First-principles data

| compound | symmetry | system | functional | remark | result |
|---|---|---|---|---|---|
| non-crystalline SiO2 carrying 4.1 OH per nm² of surface | - | Nb atom (in Cl3Nb; bonded to 3 Cl, and to 2 O of the surface) of the adsorbed product of the step O-H* + O-NbCl4* → (O)2NbCl3* + HCl (earlier: NbCl5 binds at O-H and loses Cl as HCl), adsorbed at an areal density of 0.69/nm² | HSE06 ΔSCF on r2SCAN+rVV10 geometries | not checked against measurements; one small patch, and a learned potential made the glass; the surface is metastable, as it has a lower form; the product may have lower forms; less sure, as electrons probably drifted into a level that the hole pulls down; less sure for a transition metal in a compound | Nb 3d5/2 binding energy shift relative to Nb bonded to 5 Cl in gas-phase NbCl5 -0.47 eV |
| HfZrO4 | Pc | La on Zr's site next to W on Hf's site, polar orthorhombic phase, Hf and Zr in alternate (001) planes, charge 0, spin 1/2, about C1 symmetry, nucleus: Zr with 7 O at 2.03 to 2.26 Å, 3.46 Å from the atom with the most spin | HSE06 | hardly checked against measurements for such a metal; the isotropic part is numerically unsure by about 3 MHz; the isotropic part lacks core polarization | ⁹¹Zr isotropic hyperfine coupling constant -8.32 MHz |
| hexagonal La2O3 | - | Si–vacancy defect pair (Si(La)–V(O)), charge +3, at a 4-fold site of O, 6-fold site of O and a 4-fold site of O, C1 symmetry, atom: the defect's Si, with 4 O as neighbours | r²SCAN | - | on-site IFC along the stiffest principal axis (rest of the lattice fixed) 41.8 eV/Å²; self-force constant along the middle principal axis with the rest of the lattice frozen 39.2 eV/Å²; minimum principal value of the onsite force-constant tensor Φ_ii (all other atoms clamped) 33.7 eV/Å² |
| NH2/NH-terminated β-Si3N4(0001) (6.0 NH2 nm⁻², 6.0 NH nm⁻²) | - | band of the antisymmetric Si-N stretch of NH2 bonded to two Si (one mode per cell) at the reacting site after the step N-H* + MoCl5 → N-MoCl4* + HCl, in-plane cell area of 1.5 nm² | PBEsol | other bonds also changed, which the equation doesn't show; the product may have lower forms | mean bond distance of the stretching bonds 1.829 Å |